formula; case; functional; remark; result
bare Mo(110) slab; "reaction MoO2Cl2 → MoO2Cl2* (between the inhibitors) at a full inhibitor layer of butanal (bound by butanal → C4H7O* + ½ H2; 5.9 per nm²), 10 Pa gas pressure, 1.54 nm² cell"; transition-state theory on r2SCAN+rVV10; "not checked against measurements; from a constrained structure, not a true saddle; the adsorbed precursor is ionized, so this holds only at about one per cell; the top may be a constrained point on the way into the layer; with estimated vibrations"; "Arrhenius E_a of the reaction from the adsorbed state at 400 °C 1.23 eV; log10 A (s⁻¹), reaction from the adsorbed state, 400 °C 11.8; log10 of the surface reaction rate constant relative to the adsorbed state, k in s⁻¹, T = 400 °C 2.6"
isolated Mo adatom on clean m-HfO2(-111); before reaction with the surface; HSE06+D3(BJ)//r2SCAN+rVV10; "the same calculation in r2SCAN+rVV10 missed its lab check; rests on an intact structure that is metastable against reacting with the surface"; E_b = E_slab + E_atom − E_slab+atom 1.30 eV